HfZrSe4 (P-3m1), +1.2% shear, axes [1-100] and [11-20]; PET-OMAD-S+D3(BJ) (machine-learned potential); E_strain: 0.390 meV per atom; shear stress: 0.485 GPa
MoWN2 (P3m1), +1% biaxial strain in the (10-10) plane, other dimensions held; PET-OMAD-S (machine-learned potential); E_strain: 5.177 meV per atom; half-trace of the in-plane stress tensor (compression negative): 8.233 GPa
CsBi (P21/c), +4.5% shear, axes [001] and [010]; PET-MAD-S 1.6 (machine-learned potential); E_strain: 2.065 meV per atom; shear stress: 0.289 GPa
Al2SnO5 (P-1), -0.8% (001) biaxial strain; GGA-PBE; E_strain: 1.056 meV per atom; half-trace of the in-plane stress tensor (compression negative): -1.769 GPa
zinc blende gallium(III) antimonide (F-43m), under uniaxial strain of -3% in the [111] direction; PET-OMAD-S (machine-learned potential); E_strain: 6.882 meV per atom; σ_uniaxial (tensile > 0): -2.563 GPa
cubic BaZrO3 (Pm-3m), +2.25% uniaxial strain along [001]; PET-OMat-S (machine-learned potential); E_strain: 5.499 meV per atom; σ_uniaxial (tensile > 0): 5.000 GPa
Li2TaNbO6 (R-3), +2.4% biaxial strain in the (0001) plane, other dimensions held; MACE-MPA-0 (machine-learned potential); E_strain: 11.92 meV per atom; half-trace of the in-plane stress tensor (compression negative): 6.779 GPa
Pb2SO5 (C2/m), -2% uniaxial strain along [010]; MACE-MPA-0 (machine-learned potential); E_strain: 1.123 meV per atom; σ_uniaxial (tensile > 0): -1.076 GPa
cubic perovskite barium titanium oxide, +0.8% (001) biaxial strain; rigid-ion Morse (force field); E_strain: 1.036 meV per atom; half-trace of the in-plane stress tensor (compression negative): 1.601 GPa
Cd2SSe (P3m1), biaxially strained by -3.6% in the (0001) plane, cell otherwise fixed; MACE-MPA-0 (machine-learned potential); E_strain: 24.70 meV per atom; half-trace of the in-plane stress tensor (compression negative): -4.204 GPa
CoNi3Si8 (Cmmm), +4.5% [010] uniaxial strain, lateral dimensions fixed; GFN1-xTB (tight binding); E_strain: 9.123 meV per atom; σ_uniaxial (tensile > 0): 3.836 GPa
SiSe2 (Ibam), +1.5% biaxial strain in the (100) plane, other dimensions held; PBE+D3(BJ); E_strain: 1.987 meV per atom; half-trace of the in-plane stress tensor (compression negative): 0.855 GPa